Calculations on amorphous InSnZnO with metal composition In:Sn:Zn = 1:1:1 in atomic ratio with r²SCAN (remark: a learned potential made the glass; not checked against measurements) yield a percentage of 2-coordinated O of 1 %, a percentage of 3-coordinated O of 49 %, a percentage of 4-coordinated O of 51 % and a percentage of 5-coordinated O of 0 %.

Calculations on adsorbed CCHCHCHC on Si-terminated Mo5Si3(110) with rev-vdW-DF2 (remark: this method missed its lab check) yield an E_form using CH4 gas and H2 gas as references of 5.62 eV.

Calculations on the gas-phase reaction GeMe3(OAc) → GeMe3 + OAc with ωB97M-V//PBE0-D3(BJ) (remark: not checked against measurements) yield a reaction enthalpy for bond cleavage at 298 K of 438.3 kJ mol⁻¹, a Gibbs energy change on reaction at 298 K and 1 bar of 383 kJ mol⁻¹, a Gibbs energy change on reaction at 500 K and 1 bar of 344 kJ mol⁻¹ and a Gibbs energy change on reaction at 700 K and 1 bar of 305 kJ mol⁻¹.

With CCSD(T)//ωB97X-D3(BJ), we obtain for gaseous LaOF (name: fluorooxolanthanum) (remark: not checked against measurements; the ion may have a lower form) an adiabatic electron affinity Eea of 0.79 eV and a vertical photodetachment energy of the anion of 0.93 eV.

Calculations on the reaction Co(CH2CHCH2)(CO)2* → Co(CO)2* + CH2CHCH2* on Al/Co-terminated CoAl(110) with harmonic transition-state theory on r2SCAN+rVV10//rev-vdW-DF2 (remark: the same calculation in rev-vdW-DF2 missed its lab check on barriers; the energy of spin polarization is rev-vdW-DF2's; no saddle was found on the path; the slab's lower magnetic state isn't used) yield a log10 k_fwd (s⁻¹) at 200 °C of 4.1, a log10 k_fwd (s⁻¹) at 300 °C of 5.8, a log10 k_fwd (s⁻¹) at 400 °C of 7.0 and a log10 of the site-normalized backward rate constant in s⁻¹ at unit coverages, 300 °C of 5.1.

Calculations on N on O's site in amorphous In-Ga oxide (In:Ga = 1:5) (charge 0, with N bonded to Ga at 1.89 Å, Ga at 1.93 Å, Ga at 1.93 Å) with r²SCAN (remark: a learned potential made the glass) yield a QTAIM charge of that N atom of -1.18 e.

Calculations on an O atom (bonded to 1 Ga and 2 Zn; 3.36 Å from the defect) at interstitial H (charge -1; as a hydroxyl; nearest metals Ga at 2.5 Å, Zn at 2.7 Å, In at 3.0 Å, In at 3.2 Å and Zn at 3.6 Å) in InGaZnO4 with an amorphous structure with LAK on r2SCAN geometries (remark: such values missed their lab check; a learned potential made the glass; metals trap two of the electrons, and in HSE06 such forms are almost never as stable as charge +1; includes a lasting rearrangement of the glass) yield a C_Q(¹⁷O) of -2.77 MHz.

With transition-state theory on HSE06-D3(BJ)//r2SCAN+rVV10, we obtain for the reaction C4H10O3P* + H2 → BuPO3H2 + H* at a full inhibitor layer of butylphosphonic acid (bound by BuPO3H2 + OH* → PC4H10O3* + H2O; 4.5 per nm²) on monoclinic ZrO2(-111), hydroxylated (4.5 bridging OH per nm²) (at a gas pressure of 10 Pa, in a 1.33 nm² simulation cell) (remark: r2SCAN+rVV10 missed its lab check on layers' densities and losses; an unconfirmed saddle; other bonds change too; the reference surface relaxed to a lower form; the saddle may be that of another motion; with estimated vibrations) a lg(r_net / s⁻¹) per site, competing pathways excluded, T = 150 °C of -31.4, a lg(r_net / s⁻¹) per site, competing pathways excluded, T = 250 °C of -23.8, a lg(r_net / s⁻¹) per site, competing pathways excluded, T = 350 °C of -19.4 and a lg(r_net / s⁻¹) per site, competing pathways excluded, T = 450 °C of -16.3.

Calculations on the Ni vacancy on the Ni/Si-terminated (110) surface of L1_2 Ni3Si (bulk-truncated surface, most stable termination) with RPBE (remark: the same calculation in r2SCAN missed its lab check on pure metals' adatoms; a lower path may exist; uses lower magnetic states in which it wasn't relaxed) yield a migration barrier across [001] of 1.47 eV and a diffusion activation energy normal to [001], including the defect formation energy, for the stoichiometric crystal at 300 °C of 1.87 eV.

With HSE06, we obtain for C on B's site beside P on N's site in free-standing monolayer h-BN (remark: the conduction band edge is a weakly bound state; such values missed their lab check) a (+/0) donor level below the conduction band of 3.19 eV and a (0/-) acceptor level below the conduction band of 0.11 eV.

With r²SCAN, we obtain for an O atom (bonded to 1 Ga and 3 Zn; 2.89 Å from the defect) at an O vacancy (charge 0; the missing O was bonded to 3 Ga; nearest metals Ga at 1.5 Å, Ga at 1.7 Å, Ga at 2.7 Å, Zn at 3.1 Å and Zn at 3.2 Å) in gallium zinc oxide (amorphous, 1 Ga per 1 Zn) (remark: not checked against measurements; a learned potential made the glass; with the core hole its sign may differ) an initial-state O 1s core-level binding energy shift relative to the O average in the defect-free film of 0.43 eV and an initial-state O 1s core-level binding energy shift relative to the same atom in the defect-free structure of 0.04 eV.

Calculations on C2H5 on the Co/Si-terminated CoSi(100) surface at an initial Si adatom coverage of 15.4 nm⁻² (surface cell area 1.17 nm²) with rev-vdW-DF2 (remark: this method missed its lab check on clean surfaces; the surface itself rearranges; the layer rearranges into a higher form than its reference, and a lower one may exist) yield an E_form using CH4 gas and H2 gas as references of 0.34 eV and an E_ads − E_ads(clean surface), positive if weaker of -0.41 eV.

Calculations on oxygen vacancy (V_O) close to the interface between amorphous HfO2 and amorphous InGaZn4O7 (2.9 Å into the amorphous InGaZn4O7 from interface 2, total charge 0, reaction: the O vacancy + H2 → 2 H on its cations) with RPBE (remark: one path at one site in one model; the reactants have a lower arrangement; not checked against measurements) yield an energy barrier from the initial state to the transition state of 0.40 eV and an energy of the final state relative to the initial state of -0.77 eV.

With scalar-relativistic LDA, we obtain for an isolated system of one neutral nitrogen atom and one neutral calcium atom (pair energy minus the sum of the isolated-atom energies, lowest state found) (remark: not checked against measurements) a two-body interaction energy at 0.35 Å separation of 914.9 eV, a two-body interaction energy at 0.4 Å separation of 662.3 eV, a two-body interaction energy at 0.45 Å separation of 496.0 eV, a two-body interaction energy at 0.6 Å separation of 216.3 eV, a two-body interaction energy at 0.7 Å separation of 120.3 eV and a two-body interaction energy at 0.8 Å separation of 66.59 eV.

Calculations on CH3CH(CH3)O adsorbed on Al-terminated Al3Ti(110) with rev-vdW-DF2 yield a d(O_ads–Al_surf), shortest of 1.90 Å, an internal C-C bond length of the adsorbate of 1.52 Å and a d_C–O of the adsorbed species of 1.47 Å.

With harmonic transition-state theory on optB88-vdW//rev-vdW-DF2, we obtain for the surface reaction cyclo[C(CH2CH3)(SiI)CHCHCHCH]* → cyclo[C(CH2CH3)(Si)CHCHCHCH]* + I* over the Si-terminated (111) plane of CoSi2 (remark: the same calculation in rev-vdW-DF2 missed its lab check on barriers; the saddle has no imaginary mode on a rigid slab; an earlier saddle may be higher) a log10 k_fwd (s⁻¹) at 200 °C of 9.5, a log10 k_fwd (s⁻¹) at 300 °C of 10.4, a log10 k_fwd (s⁻¹) at 400 °C of 11.0 and a log10 of the site-normalized backward rate constant in s⁻¹ at unit coverages, 300 °C of 6.9.

Calculations on the aqueous cleavage of the Ge-Si bond of Ge(SiH3)3-SiH3 (a cluster model of SiGe) by HF (3 further explicit waters, etchant at 1 mol/L, direct path with no adduct) with ωB97M-V/SMD//B3LYP-D4 (remark: this method missed its lab check; ωB97M-V's barriers for Ge and SiGe are far above those from measured etch rates) yield a gas-phase electronic contribution to ΔG‡ at 25 °C of 193.1 kJ mol⁻¹, a continuum solvation contribution to ΔG‡ at 25 °C of -39.5 kJ mol⁻¹, a zero-point component ΔE_ZPE of the Gibbs activation energy at 25 °C of -2.6 kJ mol⁻¹, a thermal enthalpy term in the activation free energy at 25 °C of 0.3 kJ mol⁻¹ and an entropic component of the activation free energy (−TΔS, 25 °C) of 51.4 kJ mol⁻¹.

With r²SCAN, we obtain for Zn impurity at the bcc-Mo Σ11(332)[1-10] STGB (replacing molybdenum 0.7 Å from the grain-boundary plane, one solute atom for every 0.93 nm²) (remark: this method missed its lab check) an impurity segregation energy with respect to the substitutional position in bulk Mo (negative = attractive) of -0.66 eV.

With RPBE//rev-vdW-DF2, we obtain for the reaction Ru(CH3)Cp(CO)* → Ru(CH3)(CO)* + (Cp)* on Ru(0001) (remark: DFT didn't follow the whole path) an activation barrier relative to the adsorbed reactant of 0.73 eV.

With transition-state theory on HSE06-D3(BJ)//r2SCAN+rVV10, we obtain for the reaction MoOF5* + H2 → MoHOF4* + HF on amorphous TiO2 with 4.1 OH per nm², carrying the product of O-H* + MoF6 → O-MoF5* + HF (with that O pulled off the surface in the product's settled form) (at a gas pressure of 10 Pa, in a 1.46 nm² simulation cell) (remark: not checked against measurements; one patch of a glass that a learned potential made; the adsorbed and transition states count from slightly different forms of the surface; the precursor's own reaction is doubtful; the reference surface relaxed to a lower form; the surface rearranged as it relaxed) a lg(r_net / s⁻¹) per site, competing pathways excluded, T = 150 °C of -16.2, a lg(r_net / s⁻¹) per site, competing pathways excluded, T = 250 °C of -12.6, a lg(r_net / s⁻¹) per site, competing pathways excluded, T = 350 °C of -10.1 and a lg(r_net / s⁻¹) per site, competing pathways excluded, T = 450 °C of -8.3.

Calculations on the intermediate in the aqueous cleavage of the Si-O bond of Si(OH)2F-OSi(OH)3 (a cluster model of SiO2) by OH⁻ (1 further explicit water, etchant at 1 mol/L, associative path; at this point: adduct) with ωB97M-V/SMD//B3LYP-D4 yield a WBI of the Si–O bond to the leaving group of 0.55, an IAO partial charge of the central Si of 1.91 e and an intrinsic atomic orbital (IAO) charge of the departing oxygen of -1.05 e.

Calculations on randomly distributed Hf vacancies in hafnium disilicide (HfSi2) [Cmcm] (18% of Hf sites, equivalent to 5.9 per 100 total lattice sites) with LDA on PBEsol geometries yield a N(EF) of 0.27 states/(eV atom).

Calculations on a complex of silicon incorporated on the hafnium sublattice and a hafnium vacancy (Si_Hf–V_Hf) in baddeleyite-type hafnium dioxide (charge -4, C1 symmetry, local vibrational mode: the highest of 3) with r²SCAN (remark: its lab check passed, but had no case like this) yield an ω_harm of 1106 cm⁻¹, a harmonic frequency with the defect's ²⁸Si replaced by ³⁰Si of 1092 cm⁻¹ and a harmonic wavenumber after ¹⁶O → ¹⁸O isotopic substitution of one oxygen atom 1.58 Å from the defect's silicon of 1085 cm⁻¹.

Calculations on the gas-phase reaction PtCpMe3 → PtCpMe2 + Me with a collision-limit estimate on r2SCAN-D4//PBE0-D3(BJ) (remark: not checked against measurements) yield a log10 of an upper bound on the high-pressure rate constant in s⁻¹ at 200 °C of -3.5, a log10 of an upper bound on the high-pressure rate constant in s⁻¹ at 300 °C of 0.4 and a log10 of an upper bound on the high-pressure rate constant in s⁻¹ at 400 °C of 3.1.

Calculations on the reaction Mo(NMe2)4 → Mo(NMe2)3* + NMe2* (Mo(NMe2)4 = tetrakis(dimethylamido)molybdenum) at a full inhibitor layer of aniline (bound by aniline → C6H6N* + ½ H2; 2.0 per nm²) on bare (110) face of tungsten (at a gas pressure of 10 Pa, in a 1.48 nm² simulation cell) with transition-state theory on rev-vdW-DF2//r2SCAN+rVV10 (remark: not checked against measurements; a product has no bond to the surface, and might desorb; its electronic state is in doubt; the product can fall back, so it assumes a further step that takes 1 s; with estimated vibrations) yield a lg(r_net / s⁻¹) per site, competing pathways excluded, T = 150 °C of -21.9, a lg(r_net / s⁻¹) per site, competing pathways excluded, T = 250 °C of -20.1 and a lg(r_net / s⁻¹) per site, competing pathways excluded, T = 350 °C of -19.7.

Calculations on the gas-phase reaction Si(CH3)3(N(CH3)2) + Si(NH2)4 → Si(CH3)3(NH2) + Si(NH2)3(N(CH3)2) (second reactant: a molecular model of an amino group; surface modeled: silicon nitride) with PW6B95-D3(BJ)//ωB97X-D3(BJ) (remark: not checked against measurements) yield a molar reaction enthalpy ΔrH at T = 298 K of 1.9 kJ mol⁻¹.

Calculations on neutral loss of OH on electron ionization of gaseous Pb(OH)4 (products: Pb(OH)3⁺ + OH + 2 e⁻) with r2SCAN-D4//ωB97X-D3(BJ) (remark: not checked against measurements) yield a reaction threshold energy from thermochemistry at 0 K of 11.07 eV.

With r2SCAN+rVV10, we obtain for N2H4 on bare beta-Ga2O3(010) (0.73 intact molecules per nm²) (remark: the surface is metastable, as it has a lower form) a length of the shortest adsorbate-to-surface N-Ga bond of 2.08 Å, a shortest H···O hydrogen-bond distance (adsorbate N-H donor) of 2.01 Å, a maximum change in N–H bond length upon adsorption of 0.024 Å and a largest N-N bond length change upon adsorption of 0.016 Å.

Calculations on the gas-phase reaction WCl5 + cyclo[CH2SiH2CH2SiH2] → W(CH2SiH2CH2SiH2Cl)Cl4 (second reactant: a molecular model of a carbosilane ring of two Si; surface modeled: a low-k organosilicate) with ωB97X-D3(BJ) yield a r(W···Cl) in the product (cleaved bond) of 6.50 Å, a residual W···Cl Mayer bond order in the product after cleavage of that bond of 0.00, a length of the newly formed W–C bond in the product of 2.03 Å, a BO_Mayer(W–C) of the new bond in the product of 1.12, a length of the newly formed Si–Cl bond in the product of 2.06 Å and a BO_Mayer(Si–Cl) of the new bond in the product of 1.12.

With binary-encounter-Bethe (BEB) theory on Hartree-Fock orbitals with an ωB97M-V threshold, we obtain for gaseous Nb(NtBu)Cl3 (name: (tert-butylimido)trichloroniobium) (remark: not checked against measurements; Hartree-Fock's electronic state may differ from DFT's) a Maxwellian EII rate coefficient at kT_e = 2 eV of 3.9e-16 m³/s, a Maxwellian EII rate coefficient at kT_e = 3 eV of 3.7e-15 m³/s, a Maxwellian EII rate coefficient at kT_e = 5 eV of 2.8e-14 m³/s and a Maxwellian EII rate coefficient at kT_e = 10 eV of 1.6e-13 m³/s.

Calculations on an added hydrogen atom in amorphous Ir45Ta55 (one cell, ground-state site, nearby Ta at 1.90, 1.94, 1.97 and 2.29 Å) with r²SCAN (remark: a learned potential made the glass) yield a Bader atomic charge q(H) of -0.60 e, an approximate V̄_H per atom of 2.0 Å3 and a maximum host-atom displacement d_max (found for tantalum) of 0.09 Å.

With rev-vdW-DF2//PBE0-D3(BJ), we obtain for the gas-phase reaction RuO3 → RuO + O2 (remark: the same calculation in ωB97M-V missed its lab check on main-group barriers; the saddle lies below the separated products; the products need a change of spin) an enthalpy of activation at 298 K for a single step of 320.3 kJ mol⁻¹.